Task: estimate the GW (G0W0 from r²SCAN) result for As substituting for S (site 1 of 2) in GaSH (P1) (1 in 8).
Answer: computed maximum bandgap in the neighbourhood of the Fermi energy 1.789 eV and computed energy gap between occupied and unoccupied states 0.889 eV

Task: estimate the HSE06 result for Hf substituting for Pb in pyrite-type PbO2 (Pa-3) (1 in 8).
Answer: computed maximum bandgap in the neighbourhood of the Fermi energy 0.752 eV and computed energy gap between occupied and unoccupied states 0.752 eV
Experiment gives undoped PbO2 (β, P42/mnm) an optical gap of 1.7 eV.

Task: estimate the HSE06 result for Ca_Ba (4-fold site) in Ba3YSb3 (#15) (1 of 12 replaced).
Answer: computed maximum bandgap in the neighbourhood of the Fermi energy 0.780 eV and computed energy gap between occupied and unoccupied states 0.780 eV

Task: estimate the PBEsol result for Te substituting for P (site 1 of 2) in MgP2 (P43212) (1 in 32).
Answer: computed maximum bandgap in the neighbourhood of the Fermi energy 1.003 eV and computed energy gap between occupied and unoccupied states 0.000 eV